Simulation summary

crystal; space group; theory; softest optical mode frequency at q = 0 (negative if unstable) [cm⁻¹]
Ru-Co-Al compound RuCoAl; I4mm; MACE-MPA-0 (machine-learned potential); 146.4
Co-Cu compound CoCu2; P-3m1; MACE-MPA-0 (machine-learned potential); 94.82
EuGeN2; P3m1; PET-OMat-S (machine-learned potential); 95.06
TlBiSeTe; R3m; PET-OMAD-S (machine-learned potential); 45.83
Li2PdH4 (lithium palladium hydride); I4/mmm; LDA; 239.8
MoSeTe; C2/m; PET-MAD-S 1.6+D3(BJ) (machine-learned potential); 19.00
AgBiPCl; R3m; PET-MAD-S 1.6+D3(BJ) (machine-learned potential); 52.16
ordered InTe0.5Se0.5; R3m; MACE-MPA-0+D3(BJ) (machine-learned potential); 37.04